Simulation summary

At the LAK with a full core hole on r²SCAN geometries level, an O atom (neighbours Ga at 1.84 Å (which has 4 O), Zn at 1.93 Å (4 O), Zn at 2.05 Å (4 O); 2.95 Å from the defect) at an O vacancy (charge 0; the missing O was bonded to 1 Ga and 3 Zn; nearest metals Zn at 1.7 Å, Zn at 1.8 Å, Ga at 1.8 Å, Zn at 2.6 Å and In at 3.4 Å) in amorphous form of InGaZnO4 (smeared by 1 eV, energy axis anchored to the peak position measured for ZnO) (remark: not checked against measurements; a learned potential made the glass) shows a cross section at the 1st of 4 maxima in the O K-edge NEXAFS spectrum of 1.22 Mb, an O K-edge XAS intensity at the top of peak 2 of 4 (as a cross section) of 0.83 Mb, an O K-edge XANES intensity at the top of peak 3 of 4 (as a cross section) of 0.73 Mb and an O K-edge XAS peak cross-section (peak 4 of 4) of 0.37 Mb.